First-principles data

r2SCAN meta-GGA gives the (110) face of high-pressure orthorhombic FeP₄ (film 8.9 angstroms in thickness) an electron affinity of 4.6 eV.
r2SCAN+D3(BJ) gives a 2D sheet of CaPS₃ (space group R3̄, rhombohedral) (2-layer) an electron affinity of 3.9 eV.
r2SCAN+rVV10 predicts that a 2D sheet of Ca₂MnI₆ (space group R3̄, rhombohedral) (2-layer) has an electron affinity of 3.5 eV.
HSE06 hybrid DFT gives the (110) face of PdCrO₄ (space group I4₁md, tetragonal) (film 4.5 angstroms in thickness) (remark: doubtful: this k-mesh is coarse for a metal) an electron affinity of 5.8 eV.